## La-doped polar orthorhombic ZrO2 (Pca2₁) with La on 6.25% of cation sites and charge-compensating vacancies on 1.56% of O sites, (001)-oriented film at +3% epitaxial strain, biaxial, one Zr30La2O63 special quasirandom structure, uniform switching through the Pbcm phase, oxygen ions passing through the cation planes
r2SCAN+rVV10 results
remark: this method missed its lab check; real films switch at far lower fields
intrinsic Ec from the steepest slope of the path (forward): 13.9 MV/cm
intrinsic coercive field from max. dE/dP along the path, backward switching: 13.5 MV/cm

## polar orthorhombic (Pca21) HfO2 with Al on 12.5% of the cation sites and compensating vacancies on 3.12% of the O sites, (001) film at -2% biaxial strain, one quasi-random Hf28Al4O62 cell, uniform polarization reversal with oxygen crossing the cation planes, through Pbcm
r2SCAN results
remark: the same calculation in r2SCAN+rVV10 missed its lab check; a more distorted form of the stress-free polar phase is lower; real films switch at far lower fields
intrinsic Ec from the steepest slope of the path (forward): 19.5 MV/cm
intrinsic coercive field from max. dE/dP along the path, backward switching: 18.8 MV/cm